Computed values

La4P3Se (space group Cmmm, no. 65) / r²SCAN+rVV10 / magnetic moment per atom 0.00 μ_B/atom
Ta3B2 (space group P4/mbm) / GGA-PBEsol / formation energy from the elements -0.72 eV/atom
GaGeSbO6 (space group P42nm) / HSE06 / computed smallest direct gap 3.35 eV / bandgap calculated with spin–orbit coupling (SOC) 3.36 eV / mass density 6.51 g/cm³ / signed distance to the hull of all other phases (positive above) -2 meV per atom
double perovskite BiLuSr2O6 / r²SCAN / shear modulus 73 GPa / Young's modulus of elasticity 186 GPa
(10-12) MnCa6N5 surface (space group P6_3/mcm, no. 193) / r²SCAN / specific surface energy 0.87 J m-2
AlGaSb2 (space group R3m, no. 160), start: r²SCAN / GW (G0W0 from r²SCAN) / computed electronic band gap 1.36 eV
TiSc2O5 (space group Cmc2_1, no. 36) / DD-r²SCANH / excess of the smallest direct bandgap over the fundamental bandgap at the DD-r2SCANH level 0.04 eV
ZrIrAs (space group Pnma) / r²SCAN / magnetic moment per atom 0.00 μ_B/atom
Sr24InSb8O24B7 (space group P-6m2, no. 187) / r²SCANh / magnetic moment per atom 0.00 μ_B/atom
stannite Cu2ZnGeS4 (space group I-42m) / the study of doping limits (r²SCAN, against HSE06's band edges) / depth of the n-type pinning level below the bottom of the conduction band 0.801 eV / p-type doping limit above the VBM 0.21 eV
ZrTa2C2 (space group Immm) / RPBE / H adsorption energy (RPBE) -0.79 eV
MnScGe (space group Pnma, no. 62), neutral manganese-site vacancy, Mn-rich / r²SCAN / defect formation energy 1.28 eV
CdHg2Te3 (space group Cc, no. 9) / HSE06 / computed smallest direct gap 0.48 eV
GaV3O9 (space group C2/c) / HSE06 / HSE06 minimum same-k energy spacing from the lowest conduction band to the next near the conduction band minimum (up to 5 eV) 0.09 eV
SrHgPb (space group P63mc) / r²SCAN+rVV10 / bulk modulus 42 GPa
orthorhombic bismuth orthotantalate / DD-RSH-CAM / computed electronic band gap from the dielectric-dependent range-separated hybrid DD-RSH-CAM 5.22 eV; vs experiment: BiTaO4 (phase not stated): band gap = 2.6 eV